Simulation summary

PBE run on orthorhombic BaI2 (space group Pnma), (010) facet, d_slab = 5.4 Å finished: E_vac − E_VBM = 6.72 eV
PBEsol run on hafnium germanide (Hf2Ge) (space group I4/mcm), neutral vacancy on the germanium sublattice, 24-site supercell, μ_Ge at the Ge-rich limit (remark: doubtful: it includes the strain energy of another functional's geometry) finished: E_form = 3.62 eV
SevenNet-l3i5 (machine-learned potential) run on ordered Sc0.5In0.5N (space group C2/m) finished: minimum optical phonon frequency ω_min at the Γ point (imaginary modes negative) = 119.4 cm^-1
optB86b-vdW run on TiPS3 (space group R-3), sheet, 1-layer slab (remark: doubtful) finished: magnetic moment per atom = 0.14 μB/atom
PBE+D4 run on ordered RbBr0.5I0.5 (space group P4/mmm), (110) facet, d_slab = 10.6 Å (remark: doubtful: it includes the strain energy of another functional's geometry) finished: surface energy = 0.12 J/m2
optB88-vdW run on Re3Se4Cl (space group P-1), sheet, 1-layer slab finished: electron affinity (EA) = 5.22 eV
LDA run on osbornite (TiN), (110) facet, d_slab = 5.9 Å finished: density of states within about 0.2 eV of the Fermi energy = 0.496 states/eV per atom
PBE+D3(BJ) run on Sn3Se5S (space group R3), sheet, 2 layers thick (remark: doubtful) finished: E_vac − E_VBM = 6.08 eV
PBEsol run on MgZn2S2Se (space group P3m1), neutral S vacancy (next to 4 Zn), 24-atom cell finished: average outward movement of the atoms coordinating the defect site = -0.100 Å, maximum host-atom displacement Δr_max = 0.705 Å
PBE run on tantalum niobium carbide (TaNbC) (space group C2/m), neutral tantalum antisite on the niobium site, +1.5% biaxial (11-20) strain, 24-atom supercell, elemental reference states finished: E_form = -0.16 eV
PBEsol run on stishovite (SiO2) (space group P42/mnm) finished: ω_max(Γ) of the simulation cell = 924.4 cm^-1
PBE run on ordered Ge0.5Si0.5O2 (space group Cmmm), boron atom occupying a silicon lattice site, substituted fraction x = 1/8 finished: energy of substitution = 4.99 eV